Computed values

According to PBE+D3(BJ), H$_2$LiNa (P4/mmm) (under biaxial strain of +2% in the (001) plane) has a calculated minimum vertical band gap of 3.950 eV.